DFT results

DD-r²SCAN gives the H–Ga complex (Hᵢ–Ga_Si) in zinc blende Si₀.₅Ge₀.₅ (ordered compound, not a random alloy, M_tot(q = -1) = 1 μB, M_tot(q = -2) = 0 μB, q = -1 in a local, not global, energy minimum) (remark: one charge is never the lowest (negative U); the pair isn't bound at some charges; depends on the cell's size; such barriers missed their lab check, and real ones can be far lower) a classical barrier for electron capture at charge state -1 (configuration-coordinate diagram) of 0.56 eV, an Eb (Marcus), electron capture, q = -1 of 0.73 eV and a Marcus-theory energy barrier to hole capture, initial charge -2 of 0.33 eV.